Simulation summary

| Crystal | Space group | Functional | Remark | Result |
|---|---|---|---|---|
| monoclinic SrAgScSe₃ | P2₁/m | r2SCAN + SOC | The undoped crystal's own electrons and holes change the coefficient by 10 μV/K or more up to 10¹⁸ per cm³ at 900 K, and the second set's often at heavier doping and lower temperature too. Those values hang on the gap, and on giving electrons and holes the same relaxation time. r2SCAN usually makes a gap too narrow. HSE06 gives these bands a gap of 1.40 eV | thermopower S (undoped, T = 600 K) -80 μV/K; thermopower S (undoped, T = 900 K) -88 μV/K |
| ZnWN2 | P63mc | HSE06 + SOC | - | thermopower S (undoped, T = 300 K) -108 μV/K; thermopower S (undoped, T = 600 K) -99 μV/K; thermopower S (undoped, T = 900 K) -94 μV/K |